Calculated properties

| Compound | Symmetry | Method | Result |
|---|---|---|---|
| chromium diselenide (CrSe$_2$) | #166 | HSE | N(E) within ~0.2 eV of E$_F$ 0.372 states/eV per atom; spin polarization P close to the Fermi level 34.40 %; largest atomic spin magnetic moment 2.989 μB |
| hexagonal Ti$_3$Sn | - | HSE12s | N(E) within ~0.2 eV of E$_F$ 0.843 states/eV per atom |
| CaNiCuSi$_2$ | #119 | GGA-PBEsol | N(E) within ~0.2 eV of E$_F$ 0.493 states/eV per atom; arithmetic mean of the Voigt and Reuss shear moduli 57.61 GPa; VRH Young's modulus 147.4 GPa; C$_{11}$ 192.5 GPa; C$_{12}$ 49.43 GPa; C$_{13}$ 83.38 GPa |
| Mg$_2$IrPtCu$_4$ | #139 | vdW-DF-cx | N(E) within ~0.2 eV of E$_F$ 0.320 states/eV per atom |